First-principles data

[HSE06 (relaxed in HSE06) + transition-state theory with r2SCAN prefactors] a-SnO2:H_i, realization no. 6 of the 156-atom cell (remark: a learned potential made the glass; the activation energy is too high, to judge by measurements on In-Ga-Zn oxides): log10 diffusion coefficient (cm²/s) of the defect with charge +1 at T = 100 °C = -19.5, log10 diffusion coefficient (cm²/s) of the defect with charge +1 at T = 200 °C = -15.8, log10 diffusion coefficient (cm²/s) of the defect with charge +1 at T = 300 °C = -13.4, log10 diffusion coefficient (cm²/s) of the defect with charge +1 at T = 400 °C = -11.7
[r2SCAN+rVV10] layered hexagonal (held flat) Al0.75Sc0.25N with O on 6.25% of the anion sites and compensating vacancies on 2.08% of the cation sites, clamped to the wurtzite phase's (0001) plane at +3% biaxial strain, one quasi-random Al35Sc12N45O3 cell (remark: not checked against measurements): lattice constant a = 3.318 Å, cell length c = 4.328 Å
[HISS] alpha-Al2O3, carbon at the aluminum position complexed with an oxygen-site vacancy, N↑ − N↓ equivalent to 0 μB at q = +1 and 1 μB at q = 0, higher-lying local minimum at q = +1 (remark: it has rearranged away from the named sites; one charge is never the lowest (negative U)): mass-weighted atomic displacement between the relaxed +1 and 0 charge states = 1.64 amu^½ Å, largest shift in atomic position between the relaxed +1 and 0 charge states = 0.17 Å
[PBEsol (partly with r2SCAN force constants) + T-matrix and Boltzmann transport] β-SiC, sulfur at the carbon position, defect charge +1, spin moment 1 μ_B, 1×10²⁰ defects per cm³, phonon-electron scattering not included (remark: the same calculation in r2SCAN missed its lab check on dopants that give free carriers; the defect's scattering is probably a little low; leaves out scattering by the defect's spin or reorientation): avg. phonon-defect scattering rate (ΔIFC only, f = 2 THz) = 0.055 ns⁻¹, avg. phonon-defect scattering rate (ΔIFC only, f = 3 THz) = 0.32 ns⁻¹, avg. phonon-defect scattering rate (ΔIFC only, f = 4 THz) = 1.3 ns⁻¹, avg. phonon-defect scattering rate (ΔIFC only, f = 6 THz) = 16 ns⁻¹, avg. phonon-defect scattering rate (ΔIFC only, f = 8 THz) = 110 ns⁻¹, avg. phonon-defect scattering rate (ΔIFC only, f = 12 THz) = 59 ns⁻¹
[HSE06 on r2SCAN geometries] GaP (F-43m), substitutional O on the P site at the Ga-core 30° Shockley partial, Burgers vector 1/6⟨112⟩, line along ⟨110⟩, glide plane (111), core structure: glide set, with its core atoms paired along the line, one defect per 15.4 Å of line (remark: the same calculation in r2SCAN missed its lab check in Si; includes the potential of a charged line, which depends on the cell): segregation energy to the dislocation for charge state +1, sign chosen so that positive means attraction = 0.88 eV, segregation energy to the dislocation for charge state -1, sign chosen so that positive means attraction = 0.80 eV
[r2SCAN meta-GGA] N diffusion along the Σ3 (112)[1-10] symmetric tilt grain boundary in fcc Ir (remark: this method missed its lab check): substitutional nitrogen energy relative to the most stable nitrogen state there = 0.66 eV, interstitial N energy relative to the most stable N site there = 0.00 eV
[r2SCAN+rVV10] acetylacetone (enol) adsorbed on fluorinated hexagonal La2O3(0001), with 15.0 F per nm², molecularly adsorbed at 0.83 per nm² (remark: one of several forms of this termination; the surface is metastable, as it has a lower form): substrate deformation energy E_def,sub = 0.24 eV, adsorbate distortion energy = 0.06 eV, interaction energy (E_int) of the distorted fragments, adsorbate and surface = -1.55 eV, ΔE_c,nl on adsorption (nonlocal dispersion term) = -0.41 eV
[TASK] interstitial Cl near the interface of SiO2 on Si3N4, 2.5 Å into the amorphous SiO2 from interface 2, bonded to 1 N at charge +1, bonded to 1 Si at charge -1 (remark: one site in one model; one charge is only metastable; its depth differs with its charge; the same calculation in HSE06 missed its lab check): ε(+1/0) − E_VBM, a-Si3N4 = -0.31 eV
[DFT (PBEsol)] interfacial Si replacing Co in the CSL-matched B20 CoSi(001)/TaN(0001) interface with Ta-terminated WC-type TaN, one antisite atom per 1.54 nm², 8:21 coincidence of surface cells, 0° rotation, TaN strained by -0.5% and -1.5% (remark: the same calculation in r2SCAN missed its lab check; an idealized interface, with no sites tried inside the TaN; the interface was relaxed in a higher electronic state; the conductor would break within itself first): Rice–Wang ΔW_sep per antisite atom (TaN fracture surface, < 0 embrittling) = -0.92 eV
[r2SCAN meta-GGA] Ta2C (P-3m1), solute V atoms, rich limits from the elemental reference phases or the onset of spontaneous vacancy formation, neglecting secondary compound phases (remark: this method missed its lab check): activation energy for Ta-vacancy-mediated diffusion at equilibrium under Ta-rich conditions, referenced to the most stable site = 8.64 eV, activation energy for Ta-vacancy-mediated diffusion at equilibrium under C-rich conditions, referenced to the most stable site = 7.54 eV
[r2SCAN meta-GGA] amorphous InGaZnO_x (In/Ga/Zn molar ratio 3/2/1), Ga atom (bonded to 4 O; 2.39 Å from the defect) at an O vacancy holding two H (charge +2; as one H on metal and a hydroxyl; the missing O was bonded to 2 In, 1 Ga and 1 Zn; nearest metals Zn at 1.8 Å, Ga at 1.9 Å, In at 2.8 Å, In at 2.8 Å and In at 3.2 Å) (remark: not checked against measurements; a learned potential made the glass; without the cell's charged background, about 0.2 eV higher per unit of positive charge; with the core hole its sign may differ): ΔE_B(Ga 1s, initial state) with respect to the pristine-film Ga average = 0.34 eV, initial-state contribution to the Ga 1s binding energy shift, referenced to the same atom with no defect present = 0.12 eV
[rev-vdW-DF2//r2SCAN+rVV10] TiN(111), with a full layer of NH in the places of the next N, reaction N-H* + AlMe2(OiPr) → N-AlMe(OiPr)* + CH4 (first ligand exchange), periodic surface cell, 0.93 nm² (remark: r2SCAN+rVV10 missed its lab check on barriers): activation energy from the adsorbed state = 0.79 eV, ΔE‡ measured from the infinitely separated reactants = -0.37 eV, ΔE‡_rev (adsorbed products) = 1.88 eV, energetic span of the reaction path, desorption included (largest rise from any state to a later one) = 0.79 eV
[HSE06 hybrid DFT] ferroelectric LiNbO3 (R3c), Cd on Li's site, with the pure elements as reservoirs (remark: not checked against measurements): energy of defect formation with the Fermi level at the gap centre = 1.90 eV, q minimizing the formation energy E_f(q) at E_F = E_g/2 above the VBM = 1 e, formation energy in the +1 charge state with the Fermi level at the valence band maximum = -0.66 eV, formation energy in the 0 charge state with the Fermi level at the valence band maximum = 4.01 eV
[PBEsol ΔSCF on r2SCAN+rVV10 geometries] amorphous InGaZnO4 with 6.9 OH per nm², F atom (in F4Mo; bonded to Mo, and to Ga of the surface) of the adsorbed product of the step O-H* + O-MoF5* → (O)2MoF4* + HF (earlier: MoF6 binds at O-H and loses F as HF), coverage 0.86 per nm² (remark: its lab check passed, but had no case like this; one small patch, and a learned potential made the glass; the surface is metastable, as it has a lower form; the product may have lower forms): binding energy E_b of the fluorine 1s level with respect to the vacuum level of the surface without adsorbates (calibrated to one measured line) = 690.24 eV
[LAK on r2SCAN geometries] am-Ga2O3, O atom (bonded to 3 Ga; 3.70 Å from the defect) at interstitial H (charge -1; as H on metal; nearest metals Ga at 1.5 Å, Ga at 2.6 Å, Ga at 2.6 Å, Ga at 2.7 Å and Ga at 3.4 Å) (remark: such values missed their lab check; a learned potential made the glass; usually not the lowest form at this charge): ¹⁷O quadrupole coupling C_Q (eQV_zz/h) = 4.24 MHz
[PBE0-D3(BJ)//ωB97X-D3(BJ)] the gas-phase oxidative addition Ru(dmbd)(CO)2 + GeH4 → RuH(GeH3)(dmbd)(CO)2, dmbd: 2,3-dimethylbutadiene (remark: the same calculation in ωB97M-V missed its lab check on transition metals' reaction enthalpies; the bond is only partly broken in the product): ΔH_rxn at 298 K = -110.3 kJ/mol
[PBEsol on HSE06 geometries] zinc-blende InP (F-43m), vacancy of In next to interstitial H, charge -1, spin 1/2, about Cs symmetry, nucleus: P with 4 In at 2.56 to 2.57 Å, 4.06 Å from the atom with the most spin, mean of 2 alike (remark: the isotropic part lacks core polarization; in a test radical the isotropic part was over 25% off the all-electron value): isotropic hfcc a(³¹P) = 29.2 MHz, ³¹P anisotropic hyperfine coupling constant b (A∥ = a + 2b) = 17.4 MHz
[PBEsol ΔSCF on r2SCAN+rVV10 geometries] SiO2 (amorphous, dried, strained and exposed Si, free OH: 1.4/nm²), Ru atom (bonded to H and 10 C) of intact adsorbed (benzene)(1,3-cyclohexadiene)ruthenium, θ = 0.69 nm⁻² (remark: its lab check passed, but had no case like this; one small patch, and a learned potential made the glass; the surface is metastable, as it has a lower form; its calibration, in a metal, may not carry over; less sure for a transition metal in a compound): binding energy E_b of the ruthenium 3d5/2 level with respect to the vacuum level of the surface without adsorbates (calibrated to one measured line) = 287.65 eV
[G0W0@ωB97X-D3(BJ)//ωB97X-D3(BJ)] gaseous Mo(CO)4(CNMe), name: tetracarbonyl(methyl isocyanide)molybdenum (remark: not checked against measurements): vertical ionization energy from occupied level 13 (counted from the HOMO, degenerate levels as one) = 18.1 eV, vertical ionization energy from occupied level 14 (counted from the HOMO, degenerate levels as one) = 18.6 eV, vertical ionization energy from occupied level 15 (counted from the HOMO, degenerate levels as one) = 18.9 eV, vertical ionization energy from occupied level 16 (counted from the HOMO, degenerate levels as one) = 25.4 eV, vertical ionization energy from occupied level 17 (counted from the HOMO, degenerate levels as one) = 30.3 eV, vertical ionization energy from occupied level 18 (counted from the HOMO, degenerate levels as one) = 33.3 eV
[ωB97X-D3(BJ)] intermediate species in the vapor-phase ligand exchange of NbF5 with In(CH3)3 producing Nb(CH3)F4 and In(CH3)2F, on the singlet surface, new bonds made with the old ones still present: r(Nb–F) of the scissile bond = 2.01 Å, Mayer bond index of the Nb-F bond that the reaction cleaves = 0.55, r(In–C) of the scissile bond = 2.40 Å, Mayer bond index of the In-C bond that the reaction cleaves = 0.31, Nb-C internuclear distance for the bond formed in going from reactants to products = 2.35 Å, MBO(Nb–C) for the bond formed during the reaction = 0.79
[HSE06 on r2SCAN geometries] amorphous In-Ga-O with In:Ga = 2:1, O atom (bonded to 4 In; 3.15 Å from the defect) at interstitial H (charge +1; as a hydroxyl; nearest metals Ga at 2.6 Å, In at 2.7 Å, In at 2.8 Å, In at 2.8 Å and Ga at 3.1 Å) (remark: such values missed their lab check; a learned potential made the glass): ¹⁷O quadrupole coupling C_Q (eQV_zz/h) = 2.71 MHz
[PBEsol ΔSCF on HSE06 geometries] amorphous ZrO2 on amorphous Al2O3, O atom (bonded to 3 Zr at 2.11 to 2.23 Å; 4.4 Å from the defect's centre; 3.6 Å into the amorphous ZrO2 from the other interface) at an O vacancy (charge 0; 4.1 Å into the amorphous ZrO2 from the interface) in a stack (remark: atoms' shifts narrowly missed their lab check; one small model of the interface; includes a wider rearrangement of the stack): defect-induced shift in the O 1s binding energy of the same atom = 0.08 eV, ΔE_B^initial(O 1s) vs. the same atom without the defect = 0.16 eV, final-state relaxation contribution to the O 1s BE shift vs. the same atom with no defect = -0.08 eV
[r2SCAN meta-GGA] amorphous In-Zn-O with In:Zn = 2:1, In atom (bonded to 5 O; 3.51 Å from the defect) at interstitial H (charge -1; as a hydroxyl; nearest metals Zn at 2.1 Å, Zn at 2.4 Å, In at 2.7 Å, In at 2.8 Å and In at 2.9 Å) (remark: not checked against measurements; a learned potential made the glass; it may ionize in a larger cell; metals trap two of the electrons, and in HSE06 such forms are almost never as stable as charge +1; without the cell's charged background, about 0.2 eV higher per unit of positive charge; with the core hole its sign may differ): ΔE_B(In 1s, initial state) with respect to the pristine-film In average = 0.11 eV, initial-state contribution to the In 1s binding energy shift, referenced to the same atom with no defect present = 0.12 eV
[harmonic transition-state theory on optB88-vdW//rev-vdW-DF2] the reaction SiBrCH3* → CH3* + SiBr* on Si-terminated ZrSi2(021) (axes c < a < b) (remark: the same calculation in rev-vdW-DF2 missed its lab check on barriers): 200 °C forward rate constant, log10(k/s⁻¹) = -2.3, 300 °C forward rate constant, log10(k/s⁻¹) = 0.2, 400 °C forward rate constant, log10(k/s⁻¹) = 2.1, log10 of the reverse rate constant in s⁻¹ at 300 °C, per site at unit coverages = -3.7
[HISS] hafnon (HfSiO4), cobalt at the hafnium position, spin magnetic moments of 6 and 5 μB in charge states +1 and 0, respectively (remark: the same atoms are lower as another defect; the spin is unsure; from an extrapolated curve; such values missed their lab check): reorganization energy in charge state +1, from the optimized geometry of charge state 0 = 1.45 eV, Huang-Rhys parameter for charge state +1, from the relaxed geometry of charge state 0 = 40
[r2SCAN+rVV10] F-adsorbed HfN(100) (θ = 7.4 F/nm², initially adsorbate-free surface), 0.81 nm^2 surface supercell (remark: r2SCAN+rVV10's magnetism here may be an artefact): φ = 6.05 eV, modification-induced work function change, ΔΦ = 3.60 eV
[r2SCAN with HSE06 band edges] zircon (ZrSiO4), interstitial manganese (remark: a lower state may be missing; the carriers may be the host's own; a charge may not be stable; a further charge may be stable): lower limit of the stable charge states = -3 e
[r2SCAN on HSE06 geometries] monoclinic ZrO2 (P2_1/c), carbon at the oxygen position complexed with lanthanum at the zirconium position, charge 0, spin 1/2, on the O site with 4 Zr at a mean 2.21 Å, about C1 symmetry, nucleus: Zr with 6 O at 2.03 to 2.22 Å and 1 C at 2.54 Å, 2.54 Å from the atom with the most spin: ⁹¹Zr quadrupole coupling constant C_Q = -33.0 MHz, spin-up minus spin-down electron count in the atom's Voronoi cell = 0.059 electrons
[r2SCAN-D4//ωB97X-D3(BJ)] the reactant complex of the gas-phase protolysis Ga(CH3)3 + CH3CH2OH → Ga(CH3CH2O)(CH3)2 + CH4, singlet (remark: not checked against measurements): H − H(separated reactants) at 298 K = -55.4 kJ/mol
[rev-vdW-DF2] adsorbed CCCCC on the Al/Cu-terminated (001) facet of the η2 phase of CuAl (lattice parameters a > c > b): d_min(C–Al), adsorbate C to surface Al = 2.06 Å, largest C-C bond length inside the adsorbate = 1.35 Å
[r2SCAN with HSE06 band edges] Aurivillius-phase SrBi2Ta2O9 (Cmc2_1), phosphorus at the bismuth position (remark: a further charge may be stable): highest stable charge q = 2 e, lower limit of the stable charge states = 0.00 e
[PBEsol on HSE06 geometries] hexagonal GeO2, fluorine at the oxygen position complexed with a germanium-site vacancy, charge 0, spin 1/2, about C1 symmetry, nucleus: Ge with 4 O at 1.73 to 1.74 Å, 4.39 Å from the atom with the most spin: ⁷³Ge quadrupolar coupling constant = 6.21 MHz, spin-up minus spin-down electron count in the atom's Voronoi cell = 0.000 electrons